DFT results

Crystal	Symmetry	System	Theory	Remark	Result
cesium magnesium beryllium bromide CsMgBeBr₅	P1, #1	-	r²SCAN	doubtful	hole mass (harmonic mean over directions) 3.553 m_e
Ga₄TeS₃Se₂	Cm, #8	-	r²SCAN	doubtful: the cell and its end members may not have kept one structure	energy of mixing from Ga2S2Se and Ga2Te2Se in the I41md structure 4.638 meV/atom
Nb-V-Mo compound Nb₂VMo	Fm-3m, #225	-	BEEF-vdW	without LO-TO splitting	highest zone-center phonon 250 cm-1
calcium cobalt oxide CaCo₂O₆	P-31m, #162	uniaxially strained by +0.75% along [11-20]	r²SCAN	doubtful: the cells may differ in a second way, such as a distortion that only some of them made, so their differences needn't come from the stated change	density of states within about 0.2 eV of the Fermi level 0.536 states/eV per atom; energy relative to the unstrained cell 0.133 meV/atom
cesium lead aluminum chloride CsPbAlCl₆	P312, #149	-	DD-r²SCANH	-	computed band gap 6.8 eV
Hg₃Se₂Te	P3m1, #156	-	optPBE-vdW	-	shear modulus (Hill average) 10.68 GPa; Young's modulus (Hill average) 29.29 GPa; elastic constant C11 56.21 GPa; elastic constant C12 30.35 GPa; elastic constant C13 26.71 GPa; elastic constant C33 61.30 GPa
Ca₂SeH₂	I4/mmm, #139	constrained to the Sr₂SeH₂ lattice	r²SCAN	-	lowest optical phonon at the zone centre (negative if imaginary) 22.24 cm⁻¹; mean electronic relative permittivity 4.848; long-wavelength refractive index (mean over directions) 2.202; birefringence (extraordinary less ordinary index) -0.016
molybdenum vanadium carbide Mo₂VC₂	R-3m, #166	-	LDA	-	density of states within about 0.2 eV of the Fermi level 0.543 states/eV per atom
indium gallium aluminum nitride InGaAl₂N₄	R-3m, #166	+2% isotropic strain within the (0001) plane	r²SCAN	-	strain normal to the (0001) plane -0.610 %
calcium thallium bromide CaTl₂Br₄	C2/m, #12	-	TASK	-	hole mass (harmonic mean over directions) 1.179 m_e
YCuGa5	P4/mmm	-	GGA-PBEsol	-	resistivity at 300 K 21 μΩ cm
cadmium zinc sulfide CdZnS₂	Pmn2₁, #31	-	r²SCAN	-	lowest optical phonon at the zone centre (negative if imaginary) 48.58 cm⁻¹